Q: What does rSCAN give for ZnCdO2 in P4/mmm (remark: doubtful: it includes the strain energy of another functional's geometry)?
A: The energy of mixing ΔE_mix (reference states: CdO and ZnO, both in space group Fm-3m) is 122.7 meV/atom.